DFT results

At the PBE+D3(BJ) level, Ge replacing In (next to 1 As and 3 P) in In2B2AsP3 (Pm) (1 in 8) (remark: doubtful: it includes the strain energy of another functional's geometry) shows a substitution energy of -0.3 eV.